{"formula": "antipolar Pbca HfO2 (001) slab in vacuum (6 cation layers)", "case": "indexed using lattice parameters 10.0, 5.2 and 5.0 Å, applied biaxial strain of -3%, nothing adsorbed", "xc": "r2SCAN+rVV10", "remark": "not checked against measurements", "separation of cation layers 1 and 2 (layer 1 outermost, mean of the two faces) [Å]": 2.550, "separation of cation layers 2 and 3 (layer 1 outermost, mean of the two faces) [Å]": 2.582, "separation of cation layers 3 and 4 (layer 1 outermost, mean of the two faces) [Å]": 2.577}
{"formula": "polar o-phase (Pca21) ZrO2 (001) film with 6 layers of metal ions and vacuum on both sides", "case": "[001] polar axis, 1×2 in-plane cell, 1 OH⁻ per 53 Å² cell bound to the positive side, each balanced by one H⁺ bound to the negative side", "xc": "r2SCAN+rVV10", "remark": "not checked against measurements", "interlayer spacing between cation layers 1 and 2 (numbered from the positively polarized surface) [Å]": 2.483, "interlayer spacing between cation layers 2 and 3 (numbered from the positively polarized surface) [Å]": 2.588, "interlayer spacing between cation layers 3 and 4 (numbered from the positively polarized surface) [Å]": 2.552, "interlayer spacing between cation layers 4 and 5 (numbered from the positively polarized surface) [Å]": 2.595, "interlayer spacing between cation layers 5 and 6 (numbered from the positively polarized surface) [Å]": 2.542}